r2SCAN+rVV10 run on α-cristobalite SiO2(101) with 4.9 single silanols per nm², reaction O-HfCl3* + H2S → O-HfCl2(SH)* + HCl (co-reactant's ligand exchange; following O-H* + HfCl4 → O-HfCl3* + HCl; the grafted Hf is bonded to one O and one OH of the surface), 1.63 nm² cell (remark: the saddle covers only part of the step; the saddle may be that of another motion) finished: Bader atomic charge Q(O) of the reacting atom in the transition-state structure = -1.40 e, Bader atomic charge Q(Hf) of the reacting atom in the transition-state structure = 2.54 e, Bader atomic charge Q(Cl) of the reacting atom in the transition-state structure = -0.63 e, Bader atomic charge Q(S) of the reacting atom in the transition-state structure = -0.57 e
r2SCAN+rVV10 run on amorphous Al2O3 with 7.2 OH/nm², reaction AlMe3 → AlMe2* + Me* (AlMe3 = trimethylaluminium), supercell area of 1.11 nm² (remark: one patch of a glass that a learned potential made; other bonds change too; the slab has a lower form) finished: Bader atomic charge of the O atom taking part in the reaction, at the transition state = -1.72 e, Bader atomic charge of the C atom taking part in the reaction, at the transition state = -0.74 e
r2SCAN+rVV10 run on hydroxylated m-ZrO2(001) with 7.5 bridging OH groups per nm², reaction O-H* + O-Hf(NEtMe)3* → (O)2Hf(NEtMe)2* + HNEtMe (later ligand exchange; following O-H* + Hf(NEtMe)4 → O-Hf(NEtMe)3* + HNEtMe; the grafted Hf is bonded to two O and one OH of the surface), surface supercell of 1.07 nm² finished: Bader atomic charge Q(O) of the reacting atom in the transition-state structure = -1.35 e, Bader atomic charge Q(H) of the reacting atom in the transition-state structure = 0.59 e, Bader atomic charge Q(Hf) of the reacting atom in the transition-state structure = 2.59 e, Bader atomic charge Q(N) of the reacting atom in the transition-state structure = -1.25 e
r2SCAN+rVV10 run on amorphous TiO2 with 4.1 OH per nm², reaction O-[C3H9Si]* + HfCl4 → O-HfCl3* + [C3H9Si]Cl at a full inhibitor layer of (dimethylamino)trimethylsilane (bound by SiMe3(NMe2) + H* → SiC3H9* + C2H7N; 3.4 per nm²), less one molecule per cell,, 1.46 nm² cell (remark: one patch of a glass that a learned potential made) finished: Bader atomic charge of the O atom taking part in the reaction, at the transition state = -1.28 e, Bader atomic charge of the Si atom taking part in the reaction, at the transition state = 2.90 e, Bader atomic charge of the Hf atom taking part in the reaction, at the transition state = 2.55 e, Bader atomic charge of the Cl atom taking part in the reaction, at the transition state = -0.69 e
r2SCAN+rVV10 run on Cu2O(100) with a bridging OH density of 5.6 nm⁻², as a model of the native oxide on Cu, reaction O-H* + hexyne → O-(hexyne·H)* (hexyne = 3-hexyne), supercell area of 1.43 nm² finished: Bader atomic charge of the O atom taking part in the reaction, at the transition state = -1.10 e, Bader atomic charge of the C atom taking part in the reaction, at the transition state = -0.25 e
r2SCAN+rVV10 run on amorphous HfO2 with 6.7 OH per nm², reaction O-H* + O-Hf(NEtMe)3* → (O)2Hf(NEtMe)2* + HNEtMe (later ligand exchange; following O-H* + Hf(NEtMe)4 → O-Hf(NEtMe)3* + HNEtMe; the grafted Hf is bonded to two O and one OH of the surface), 1.19 nm² cell (remark: one patch of a glass that a learned potential made) finished: Bader atomic charge Q(O) of the reacting atom in the transition-state structure = -1.28 e, Bader atomic charge Q(H) of the reacting atom in the transition-state structure = 0.57 e, Bader atomic charge Q(Hf) of the reacting atom in the transition-state structure = 2.60 e, Bader atomic charge Q(N) of the reacting atom in the transition-state structure = -1.23 e
r2SCAN+rVV10 run on amorphous Si3N4 with 4.3 NH2 and 4.3 NH per nm², reaction [C4H10O3Si]H* + HfCp(NMe2)3 → [C4H10O3Si]Hf(C5H5)(NMe2)2* + HNMe2 (HfCp(NMe2)3 = (cyclopentadienyl)tris(dimethylamido)hafnium) at a full inhibitor layer of butyltrihydroxysilane (bound by Si(nBu)(OH)3 + NH2* → SiC4H11O3* + NH3; 3.4 per nm²), 1.16 nm² cell (remark: an unconfirmed saddle; one patch of a glass that a learned potential made; the slab has a lower form) finished: Bader atomic charge of the O atom taking part in the reaction, at the transition state = -1.56 e, Bader atomic charge of the H atom taking part in the reaction, at the transition state = 0.55 e, Bader atomic charge of the Hf atom taking part in the reaction, at the transition state = 2.37 e, Bader atomic charge of the N atom taking part in the reaction, at the transition state = -1.27 e
r2SCAN+rVV10 run on amorphous Ta2O5 with 4.7 OH/nm², reaction O-H* + HfCl4 → O-HfCl3* + HCl at a full inhibitor layer of bis(dimethylamino)dimethylsilane (bound by SiMe2(NMe2)2 + H* → SiC4H12N* + C2H7N; 3.1 per nm²), less one molecule per cell,, supercell area of 1.27 nm² (remark: one patch of a glass that a learned potential made; other bonds change too; the slab has a lower form) finished: Bader atomic charge of the O atom taking part in the reaction, at the transition state = -1.26 e, Bader atomic charge of the H atom taking part in the reaction, at the transition state = 0.46 e, Bader atomic charge of the Hf atom taking part in the reaction, at the transition state = 2.48 e, Bader atomic charge of the Cl atom taking part in the reaction, at the transition state = -0.49 e
r2SCAN+rVV10 run on TiN(111) with θ(O) = 1 at the next N sites and θ(H) = 1/3 on top of the O, reaction O-[C5H13O2Si]* + MoCl5 → O-MoCl4* + [C5H13O2Si]Cl at a full inhibitor layer of trimethoxy(propyl)silane (bound by Si(nPr)(OMe)3 + H* → SiC5H13O2* + CH4O; 1.8 per nm²), supercell area of 1.62 nm² finished: Bader atomic charge of the O atom taking part in the reaction, at the transition state = -1.26 e, Bader atomic charge of the Si atom taking part in the reaction, at the transition state = 3.16 e, Bader atomic charge of the Mo atom taking part in the reaction, at the transition state = 1.76 e, Bader atomic charge of the Cl atom taking part in the reaction, at the transition state = -0.76 e
r2SCAN+rVV10 run on amorphous WO3 with an OH density of 4.1 nm⁻², as a model of native W oxide, reaction O-[C3H9Si]* + MoCl5 → O-MoCl4* + [C3H9Si]Cl at a full inhibitor layer of (dimethylamino)trimethylsilane (bound by SiMe3(NMe2) + H* → SiC3H9* + C2H7N; 2.7 per nm²), less one molecule per cell,, supercell area of 1.46 nm² (remark: an unconfirmed saddle; one patch of a glass that a learned potential made) finished: Bader atomic charge of the O atom taking part in the reaction, at the transition state = -1.14 e, Bader atomic charge of the Si atom taking part in the reaction, at the transition state = 2.87 e, Bader atomic charge of the Mo atom taking part in the reaction, at the transition state = 2.24 e, Bader atomic charge of the Cl atom taking part in the reaction, at the transition state = -0.55 e